1. Co2PtNiSi4 (Pm, #6): PET-OMat-S (machine-learned potential) Hill shear modulus 76.92 GPa, VRH Young's modulus 201.8 GPa